When Ru adatom on free-standing 1H-phase MoS₂ monolayer under 6% biaxial tension with a top-face and a bottom-face S vacancy placed as close as possible is calculated with rev-vdW-DF2 on r²SCAN+rVV10 geometries (remark: the same calculation in r2SCAN+rVV10 missed its lab check), the maximum binding energy over all sites, relative to the free atom (positive = bound) is 7.09 eV, the energy at the penetration transition state, referenced to the free atom is -6.41 eV, the energy relative to an adatom on the pristine sheet at its deepest site is -3.57 eV and the energy relative to an adatom on the pristine sheet at the transition state for passing through is -2.88 eV.

We ran rev-vdW-DF2 on r²SCAN+rVV10 geometries on single Mg atom on freestanding pristine monolayer InSe (remark: the same calculation in r2SCAN+rVV10 missed its lab check) and found that its maximum binding energy over all sites, relative to the free atom (positive = bound) is 0.62 eV.

When one Na atom adsorbed on suspended graphene with an SW(55-77) defect is calculated with r²SCAN+rVV10 (remark: this method missed its lab check), the maximum binding energy over all sites, relative to the free atom (positive = bound) is 1.33 eV, the energy at the penetration transition state, referenced to the free atom is 7.13 eV, the relative energy of the deepest site (zero: Na atom in its bulk) is -0.19 eV, the formation energy of the pass-through transition state, referenced to bulk Na is 8.26 eV, the energy relative to an adatom on the pristine sheet at its deepest site is -0.40 eV and the energy relative to an adatom on the pristine sheet at the transition state for passing through is 8.06 eV.

We ran HSE06+rVV10 on r²SCAN+rVV10 geometries on one calcium atom on an unsupported hexagonal BN monolayer with a 21.8° tilt boundary of five- and seven-membered rings, with B-B bonds (remark: the same calculation in r2SCAN+rVV10 missed its lab check) and found that its maximum binding energy over all sites, relative to the free atom (positive = bound) is 0.46 eV, its energy at the penetration transition state, referenced to the free atom is 4.96 eV, its energy relative to an adatom on the pristine sheet at its deepest site is -0.24 eV and its energy relative to an adatom on the pristine sheet at the transition state for passing through is 5.18 eV.